First-principles data

r2SCAN predicts that monoclinic GaAl6P7 in Cm has a calculated widest gap near the Fermi level of 1.918 eV and a calculated gap between filled and empty levels of 1.918 eV. PBEsol+D3 gives the (110) surface of zinc-blende HgSe in F-43m (film thickness 4.3 Å) an electron affinity of 4.0 eV. PBE+D3(BJ) predicts that Mo4S4SeTe3 in P3m1 has a lattice constant a of 3.292 Å and a lattice constant c of 25.53 Å. HSEsol gives the (11-20) surface of trigonal ZnSiN2 in P3m1 (film thickness 4.6 Å) a calculated smallest direct gap of 2.338 eV. PBE predicts that a Pb-for-Sb substitution (Pb_Sb) in marcasite-type RuSb2 in Pnnm (1 out of 16) (remark: doubtful: it includes the strain energy of another functional's geometry) has a substitution energy of 1.1 eV. PBE gives cubic RbAu in Pm-3m a formation energy of -0.3 eV per atom. WC gives a Zn-for-Al substitution (Zn_Al) (next to 1 As, 1 P and 2 Sb) in monoclinic Al5GaP2As3Sb in Cm (20% Zn substitution) a calculated gap between filled and empty levels of 0.000 eV. PBE predicts that the (001) surface of alpha-Sn in Fd-3m (10.0 Å film, hydrogen-capped) has an electron affinity of 4.5 eV.